DFT results

1. Al substitution for Ni at the (101) TB in MnP-type NiSi, one impurity atom per 1.01 nm²: RPBE (remark: not checked against measurements; the fracture surfaces are metastable) solute-induced change in the work of separation per solute atom in the Rice-Wang model, solute staying where cleavage leaves it (negative = embrittling) -0.34 eV
2. ZrSi2 in Cmcm, zirconium-site vacancy: r2SCAN + dilute-defect thermodynamics (remark: not checked against measurements) effective E_f of the defect in stoichiometric material at low T 1.04 eV
3. the gas-phase dissociation ZrCl(OH)2 → ZrCl(OH) + OH: ωB97M-V//ωB97X-D3(BJ) (remark: not checked against measurements; a ground state's spin is unsure) ΔE_diss(0 K) 5.72 eV
4. non-crystalline InGaZnO4 formed by cooling at 3 kelvin per picosecond, O atom (neighbours Ga at 1.85 Å (which has 3 O), Ga at 1.93 Å (4 O), Ga at 1.94 Å (4 O); 3.0 Å from the defect) at an O vacancy (charge +1; the missing O was bonded to 1 In and 2 Ga; nearest metals Ga at 1.8 Å, Ga at 2.0 Å, In at 2.5 Å, In at 3.2 Å and Ga at 3.7 Å): r2SCAN (remark: not checked against measurements; a learned potential made the glass; this form is never the stable one in HSE06) ¹⁷O isotropic hyperfine coupling constant -39.5 MHz, principal ¹⁷O HFCC (smallest in magnitude) -29.4 MHz, ¹⁷O hyperfine principal value (intermediate in magnitude) -29.9 MHz, ¹⁷O hyperfine coupling Azz (largest-magnitude principal value) -59.3 MHz
5. β-Ga2O3, oxygen-site arsenic, O site (CN = 3, 2 tetrahedral Ga neighbors), Q = +1, w/o free-carrier scattering, defect conc. 1E20/cm3: PBEsol (partly with r2SCAN force constants) + T-matrix and Boltzmann transport (remark: the same calculation in r2SCAN missed its lab check on dopants that give free carriers; the defect's scattering is probably a little low) mean phonon-defect scattering rate at 1.5 THz (force-constant perturbation only) 5.6 ns⁻¹, mean phonon-defect scattering rate at 2 THz (force-constant perturbation only) 92 ns⁻¹, mean phonon-defect scattering rate at 3 THz (force-constant perturbation only) 100 ns⁻¹, mean phonon-defect scattering rate at 4 THz (force-constant perturbation only) 110 ns⁻¹, mean phonon-defect scattering rate at 6 THz (force-constant perturbation only) 120 ns⁻¹
6. Sb replacing Si at the coincidence heterointerface of the tetragonal polymorph of MoSi2, (110) face, and the Ti-terminated (111) face of TiN, Γ = 1/0.71 atoms/nm², 4:9 interface supercell, twisted by 0.1°, TiN lattice strained 0.9% and 0.6%: RPBE (remark: not checked against measurements; an idealized interface, with no sites tried inside the TiN) minimum segregation energy over all sites, relative to a substitutional site in bulk MoSi2 (negative if bound) -0.54 eV
7. amorphous In-Ga-Zn-O (In:Ga:Zn = 4:1:1), Zn atom (neighbours O at 1.89, 1.99 and 2.11 Å; H at 1.66 Å; nearest metal Ga at 2.74 Å; 1.66 Å from the defect) at interstitial H (charge -1; as H on metal; nearest metals Zn at 1.7 Å, In at 2.1 Å, Ga at 2.2 Å, In at 3.2 Å and In at 3.7 Å): LAK on r2SCAN geometries (remark: such values missed their lab check; a learned potential made the glass; usually not the lowest form at this charge; includes a lasting rearrangement of the glass) ⁶⁷Zn quadrupolar coupling constant C_Q 32.1 MHz, asymmetry ηQ of the quadrupole coupling tensor 0.77
8. gas-phase reaction Al(CH3CH(CH2)CH3)3 → Al(CH3CH(CH2)CH3) + CH3CH(CH3)CH2CH2CH(CH3)CH3: r2SCAN+rVV10//PBE0-D3(BJ) (remark: not checked against measurements) 298 K enthalpy of reaction 157.7 kJ/mol